Simulation summary

| Formula | Symmetry | Functional | Result |
|---|---|---|---|
| Ca3Si9B36C | R3m | r2SCAN | elastic tensor component C<sub>11</sub> 406 GPa; elastic tensor component C<sub>12</sub> 61.3 GPa; elastic tensor component C<sub>13</sub> 51.5 GPa; elastic tensor component C<sub>33</sub> 372 GPa; elastic tensor component C<sub>44</sub> 138 GPa; elastic tensor component C<sub>14</sub> -17.7 GPa |
| hexagonal Fe<sub>5</sub>Zr | P6/mmm | r2SCAN | elastic tensor component C<sub>11</sub> 261 GPa; elastic tensor component C<sub>12</sub> 91.3 GPa; elastic tensor component C<sub>13</sub> 87.2 GPa; elastic tensor component C<sub>33</sub> 315 GPa; elastic tensor component C<sub>44</sub> 76.6 GPa |
| triclinic C<sub>12</sub>H<sub>19</sub>N<sub>5</sub>O<sub>2</sub> | P-1 | r2SCAN+rVV10 | elastic tensor component C<sub>45</sub> -0.4 GPa; elastic tensor component C<sub>46</sub> 5.5 GPa; elastic tensor component C<sub>56</sub> -1.2 GPa |
| tetragonal PdCoLaSb<sub>2</sub> | P4/nmm | r2SCAN | elastic tensor component C<sub>11</sub> 172 GPa; elastic tensor component C<sub>12</sub> 65.2 GPa; elastic tensor component C<sub>13</sub> 84.8 GPa; elastic tensor component C<sub>33</sub> 170 GPa; elastic tensor component C<sub>44</sub> 41.6 GPa; elastic tensor component C<sub>66</sub> 38.5 GPa |